DFT results

r2SCAN predicts that strontium platinum oxide (Sr₄PtO₆) (space group #167) has an elastic compliance sum S11 + S12 at 0 K of 5.21 1/TPa, a s13(0 K) of -1.55 1/TPa and a s33(0 K) of 5.63 1/TPa. r2SCAN gives yttrium cobalt germanide (YCoGe₂) (space group #63) a s11(0 K) of 7.49 1/TPa, a s22(0 K) of 8.55 1/TPa, a s33(0 K) of 8.96 1/TPa, a s12(0 K) of -1.98 1/TPa, a s13(0 K) of -1.63 1/TPa and a s23(0 K) of -4.40 1/TPa. r2SCAN predicts that strontium zinc oxide (SrZnO₂) (space group #62) has a s11(0 K) of 6.89 1/TPa, a s22(0 K) of 5.23 1/TPa, a s33(0 K) of 5.96 1/TPa, a s12(0 K) of -1.20 1/TPa, a s13(0 K) of -1.54 1/TPa and a s23(0 K) of -1.35 1/TPa. r2SCAN gives iridium fluoride (IrF₃) (space group #167) an elastic compliance sum S11 + S12 at 0 K of 16.2 1/TPa, a s13(0 K) of -9.60 1/TPa and a s33(0 K) of 21.8 1/TPa. r2SCAN gives gallium oxide (GaO) (space group #92) an elastic compliance sum S11 + S12 at 0 K of 7.17 1/TPa, a s13(0 K) of -2.70 1/TPa and a s33(0 K) of 6.80 1/TPa. r2SCAN predicts that Fe5B3 (space group I4/mcm) has an elastic compliance sum S11 + S12 at 0 K of 2.49 1/TPa, a s13(0 K) of -1.05 1/TPa and a s33(0 K) of 3.81 1/TPa. r2SCAN predicts that ilmenite-type CuVO3 (space group R-3) has an elastic compliance sum S11 + S12 at 0 K of 2.87 1/TPa, a s13(0 K) of -1.37 1/TPa and a s33(0 K) of 6.17 1/TPa. r2SCAN predicts that ThCr2Si2-type SrCo₂Si₂ has an elastic compliance sum S11 + S12 at 0 K of 5.31 1/TPa, a s13(0 K) of -3.71 1/TPa and a s33(0 K) of 18.9 1/TPa. r2SCAN gives BaCuTe2O7 (space group Ama2) a s11(0 K) of 4.87 1/TPa, a s22(0 K) of 12.5 1/TPa, a s33(0 K) of 4.26 1/TPa, a s12(0 K) of -2.67 1/TPa, a s13(0 K) of -0.86 1/TPa and a s23(0 K) of -0.81 1/TPa. r2SCAN gives Hf₂(CN₂)N₂ (space group #164) an elastic compliance sum S11 + S12 at 0 K of 3.15 1/TPa, a s13(0 K) of -1.06 1/TPa and a s33(0 K) of 3.64 1/TPa. r2SCAN predicts that titanium ruthenium oxide (TiRu₃O₈) (space group #71) has a s11(0 K) of 4.32 1/TPa, a s22(0 K) of 2.73 1/TPa, a s33(0 K) of 2.42 1/TPa, a s12(0 K) of -1.65 1/TPa, a s13(0 K) of -1.49 1/TPa and a s23(0 K) of 0.44 1/TPa. r2SCAN gives chalcopyrite CdSiAs₂ an elastic compliance sum S11 + S12 at 0 K of 11.6 1/TPa, a s13(0 K) of -7.13 1/TPa and a s33(0 K) of 20.2 1/TPa.